Q: What does LDA give for Fe2CoNi [P4/mmm, tetragonal]?
A: The N(E) within ~0.4 eV of EF is 1.328 states/eV per atom, the spin polarization near the Fermi level is -1.21 % and the maximum local spin moment is 2.483 Bohr magnetons.